Calculated properties

Calculations on the (100) surface plane of Y2RuF2 [#139] (3.5 Å film) with PBEsol+DMFT yield a maximum long-time d-shell magnetic moment in the paramagnetic phase of 0.065 μB, a largest unscreened (instantaneous) d-shell local moment of 1.360 μB and a quasiparticle mass enhancement factor m*/m$_{b}$ of 1.060.
With PBEsol+DMFT, we obtain for MnCo$_{2}$Pt$_{5}$ [#42] a maximum long-time d-shell magnetic moment in the paramagnetic phase of 3.966 μB and a largest unscreened (instantaneous) d-shell local moment of 4.072 μB.
Calculations on AlB2-type NbB$_{2}$ [#191] with PBEsol+DMFT yield a maximum long-time d-shell magnetic moment in the paramagnetic phase of 0.079 μB and a largest unscreened (instantaneous) d-shell local moment of 1.678 μB.
With PBEsol+DMFT, we obtain for Ba$_{4}$RhO$_{6}$ [#139] a maximum long-time d-shell magnetic moment in the paramagnetic phase of 0.397 μB and a largest unscreened (instantaneous) d-shell local moment of 1.361 μB.